First-principles data

Formula  Functional  Result
film of R-3 ZnSnF6 (01-12) on P4_2/mnm SnO2 (100), lattice match 2  r2SCAN+rVV10  work of separation (WoS) 0.872 J/m²; minimum distance across the interface d_min 2.02 angstrom; interface dipole 1.83 eV
Fe(110) on NaTaO3(001) (orthorhombic perovskite structure)  r2SCAN+rVV10 with HSE06 band edges  electron Schottky barrier 0.208 eV